Task: estimate the ωB97X-D3(BJ) result for the product-side complex on the gas-phase ligand-exchange pathway from IrCl(CO)3 + AlI3 to IrI(CO)3 + AlClI2 (singlet state).
Answer: Ir-Cl bond length (bond that breaks during the reaction) 4.49 Å, bond order (Mayer) of the Ir–Cl bond broken on going from reactants to products 0.00, Al-I bond length (bond that breaks during the reaction) 2.57 Å, bond order (Mayer) of the Al–I bond broken on going from reactants to products 0.78, Ir–I distance (bond formed in the reaction) 2.76 Å and Mayer bond order of the new Ir–I bond made by the reaction 0.41